Simulation summary

the gas-phase ion-pair formation e⁻ + EtC≡CEt → CH3CHCCCH2CH3⁺ + H⁻ + e⁻, parent molecule: 3-hexyne by CCSD(T)//ωB97X-D3(BJ) (remark: not checked against measurements) -> Eth (thermochemical, 0 K) 10.25 eV